DFT results

cubic GaSb, point defect Al_Ga, electrically neutral / GGA-PBEsol (remark: the host's gap nearly or wholly closes in this functional) / k_stretch(Al–Sb) for the 4 nearest Sb atoms: 5.3 eV/Å²